Cs2NaLi2Br5 (C2/m) by WC (remark: doubtful: it includes the strain energy of another functional's geometry) => energy of mixing from Cs2Li3Br5 and Cs2Na3Br5 in the C2/m structure -8.659 meV/atom
cesium sodium lithium bromide (Cs2Na2LiBr5) (C2/m) by PET-OMat-S+D3(BJ) (machine-learned potential) (remark: doubtful: the cell and its end members may not have kept one structure) => energy of mixing from Cs2Li3Br5 and Cs2Na3Br5 in the C2/m structure 34.29 meV/atom